Q: What does PET-OMat-S (machine-learned potential) give for CsRbPtCl4Br2 (I-4m2, No. 119)?
A: The heat of formation is -1.36 eV/atom.

Task: estimate the HSE06 hybrid DFT result for Na2WBr6 (Fm-3m).
Answer: mean atomic volume 30.0 Å^3/atom

Task: estimate the r2SCAN meta-GGA result for ordered In0.4Ga0.6As (Imm2, No. 44) (+3% biaxial strain parallel to (001), zero out-of-plane strain).
Answer: strain energy E_s 18.89 meV per atom and direction-averaged in-plane stress σ_ip (positive for tension) 3.848 GPa

Task: estimate the DFT-LDA result for WTa3Se8 (P-6m2).
Answer: mean atomic volume 20.5 Å^3/atom

Task: estimate the SG4 result for HfTa3V4 (P4/mmm, No. 123).
Answer: mean atomic volume 15.9 Å^3/atom

Q: What does r2SCAN+rVV10+SOC give for Sn4H8N2S2 (C2/c, No. 15)?
A: The reciprocal of the direction-averaged inverse hole effective mass is 2.442 m_0.

Task: estimate the HSE06 hybrid DFT result for LiAuH2S2 (Pm) (at 3 GPa).
Answer: computed E_gap 1.72 eV

Task: estimate the r2SCAN meta-GGA result for CuPtCo2O4 (P2/c) (at 2 GPa) (remark: doubtful: two programs disagree under PBEsol).
Answer: electronic DOS in a window of about ±0.4 eV centered on the Fermi energy 0.256 states/eV per atom

Task: estimate the SevenNet-l3i5+D3(BJ) (machine-learned potential) result for C12H10Cl2CdN2O4 (P-1, No. 2).
Answer: bulk modulus B 20 GPa

Q: What does PET-OMat-S (machine-learned potential) give for PtPd6Au (P4/mmm, No. 123) (remark: without LO-TO splitting)?
A: The maximum zone-center phonon frequency (no LO-TO splitting) is 200 cm^-1.

Q: What does r2SCAN meta-GGA give for Mo2Co3Al (P4/mmm, No. 123)?
A: The heat of formation is -0.07 eV/atom.

Q: What does rSCAN give for NaBrF2 (R-3m)?
A: The mean atomic volume is 18.0 Å^3/atom.